[DFT (PBEsol)] MgAl2Ge2 (space group P-3m1): density = 3.81 g/cm³, states at Fermi level = 0.20 per eV per atom
[r2SCAN+rVV10] LiSnBr3 (space group Cm): density = 4.10 g/cm³, energy above competing phases = 52 meV/atom, cohesive energy = 3.05 eV/atom
[DFT (r2SCAN)] C11b niobium disilicide: density = 5.63 g/cm³, energy above competing phases = 116 meV/atom, cohesive energy = 5.68 eV/atom, states at Fermi level = 0.28 per eV per atom; vs lab value: NbSi2 (P6222): density 5.659 g/cm³ (X-ray)
[DFT (r2SCAN)] BaPd3Zn2 (space group P6/mmm, hexagonal): density = 8.47 g/cm³, energy above competing phases = 144 meV/atom, cohesive energy = 3.39 eV/atom, states at Fermi level = 0.43 per eV per atom
[r2SCAN+rVV10] NaLiZn2P2 (space group P-3m1): density = 3.49 g/cm³, cohesive energy = 2.74 eV/atom
[DFT (r2SCAN)] thallium gallium selenide (space group I4/mcm, tetragonal): density = 6.72 g/cm³, energy above competing phases = 13 meV/atom, cohesive energy = 3.18 eV/atom; vs lab value: density 6.72 g/cm³ (TlSe type, high-pressure form II, directly measured density)
[r2SCAN+D4] Ti3H5Se8 (space group P-1, triclinic): density = 4.05 g/cm³, energy above competing phases = 66 meV/atom, states at Fermi level = 0.29 per eV per atom
[DFT (r2SCAN)] Nd8Ti8O19Se9 (space group C2/m): density = 5.64 g/cm³, energy above competing phases = 40 meV/atom
[DFT (r2SCAN)] NaCaScF6 (space group P3, trigonal), non-spin-polarized: density = 3.67 g/cm³, cohesive energy = 5.34 eV/atom
[DFT (PBEsol)] Li2CoRhO4 (space group R-3m, rhombohedral): density = 5.79 g/cm³
[DFT (r2SCAN)] Na3CuOTe (space group I4mm, tetragonal): density = 3.21 g/cm³, energy above competing phases = 118 meV/atom, cohesive energy = 3.04 eV/atom
[DFT (r2SCAN)] BiRuTe (space group P21/c): density = 10.26 g/cm³, energy above competing phases = -20 meV/atom, cohesive energy = 3.84 eV/atom
[DFT (r2SCAN)] apatite-type barium arsenate chloride: density = 5.02 g/cm³, energy above competing phases = -13 meV/atom, cohesive energy = 5.15 eV/atom
[DFT (r2SCAN)] KPtB (space group P-6m2): density = 6.84 g/cm³, energy above competing phases = 171 meV/atom, cohesive energy = 4.43 eV/atom, states at Fermi level = 0.30 per eV per atom
[r2SCAN+rVV10] Cd2GeTe4 (space group I-42m, tetragonal): density = 5.57 g/cm³, cohesive energy = 2.68 eV/atom
[r2SCAN+rVV10] NiGeSe (space group Pca2_1, orthorhombic): density = 7.25 g/cm³, energy above competing phases = 17 meV/atom, cohesive energy = 4.22 eV/atom, states at Fermi level = 0.05 per eV per atom
[DFT (PBEsol)] RbPdPb (space group P2_1/m, monoclinic): density = 6.86 g/cm³, states at Fermi level = 0.29 per eV per atom
[DFT (r2SCAN)] Y2PdIn (space group Fm-3m, cubic): density = 6.85 g/cm³, energy above competing phases = 106 meV/atom, cohesive energy = 4.38 eV/atom, states at Fermi level = 0.73 per eV per atom
[r2SCAN+rVV10] LiSrP (space group P6_3/mmc, hexagonal): density = 3.16 g/cm³, energy above competing phases = -71 meV/atom, cohesive energy = 3.54 eV/atom
[DFT (r2SCAN)] boron monohydride (space group Fmmm, orthorhombic): density = 1.36 g/cm³, energy above competing phases = 264 meV/atom, cohesive energy = 4.10 eV/atom, states at Fermi level = 0.07 per eV per atom
[DFT (r2SCAN)] L12 Pt3Ga (space group Pm-3m, cubic): density = 18.12 g/cm³, energy above competing phases = 21 meV/atom, states at Fermi level = 0.71 per eV per atom
[DFT (PBEsol)] Y3V2N6 (space group I4/mmm, tetragonal): density = 5.72 g/cm³, states at Fermi level = 0.22 per eV per atom
[vdW-DF3-opt2] molybdenum sulfoselenide (space group P3m1, trigonal): density = 6.10 g/cm³, energy above competing phases = 245 meV/atom, states at Fermi level = 0.36 per eV per atom
[DFT (r2SCAN)] ScMgAuZn (space group F-43m, cubic): density = 7.70 g/cm³, energy above competing phases = -4 meV/atom, cohesive energy = 3.23 eV/atom, states at Fermi level = 0.52 per eV per atom
[r2SCAN+rVV10] Hg2ZnTe2I2 (space group P1, triclinic): density = 6.56 g/cm³, energy above competing phases = 46 meV/atom, cohesive energy = 1.93 eV/atom
[DFT (PBEsol)] MgAgGe (space group P4/nmm, tetragonal): density = 6.08 g/cm³, states at Fermi level = 0.30 per eV per atom
[DFT (r2SCAN)] InTa3Se6 (space group P-62m): density = 7.24 g/cm³, energy above competing phases = -1 meV/atom, cohesive energy = 5.02 eV/atom, states at Fermi level = 0.49 per eV per atom
[DFT (r2SCAN)] AgO2 (space group Cccm, orthorhombic): density = 5.92 g/cm³, energy above competing phases = 205 meV/atom, cohesive energy = 2.76 eV/atom, states at Fermi level = 0.32 per eV per atom
[DFT (r2SCAN)] YPaIr2Ge4 (space group Immm, orthorhombic): density = 10.93 g/cm³, cohesive energy = 5.82 eV/atom, states at Fermi level = 0.467 per eV per atom
[r2SCAN+rVV10] SrNbO2N (space group I4cm): density = 5.68 g/cm³, energy above competing phases = 16 meV/atom, cohesive energy = 6.44 eV/atom
[r2SCAN+rVV10] Tl3MoO4(HSeO3)·2H2O (space group P1, triclinic): density = 5.70 g/cm³, cohesive energy = 4.03 eV/atom
[DFT (r2SCAN)] Y2Ti3MoO12 (space group P-1, triclinic): density = 4.89 g/cm³, energy above competing phases = 0 meV/atom, cohesive energy = 6.73 eV/atom